| Compound | Case | Theory | Remark | log₁₀(k_TST/s⁻¹) per bond (80 °C, [etchant] = 1 M) |
|---|---|---|---|---|
| aqueous reaction of the HF₂⁻ ion with Al(OH)₂(H₂O)–OSi(OH)₃ (a molecular model of aluminum silicate) to cleave the Al–O linkage | 3 additional explicit waters, etchant concentration 1 mol/L, via initial coordination of the entering group to the metal | LC-ωPBE-D3(BJ)/SMD//B3LYP-D4 | this method missed its lab check; the change with temperature is unreliable; the metal has fewer neighbors than in many solids, so may react far more easily than its film; the metal may hold too few waters; ωB97M-V's barriers on metals are below measured ones; forms with a further bridge, which can be much lower, were left out | 4.6 |